Simulation summary

crystal & case & method & remark & G_TS4 − ΣG(isolated reactants) at 25 °C (cleavage of the Si–O bond and transfer of H) [kJ mol⁻¹] & free energy of the adduct INT4 relative to the isolated reactants at 25 °C [kJ mol⁻¹] \\
\hline
aqueous Si–N cleavage of the SiF3-NHSiH3 cluster model of SiN_x with water as the reactant and H2SO4 as the promoter & 3 extra explicit H2O, [preassociated etchant] = 1 M, associative mechanism & ωB97M-V/C-PCM//B3LYP-D4 & this method missed its lab check & 10.9 & -11.3 \\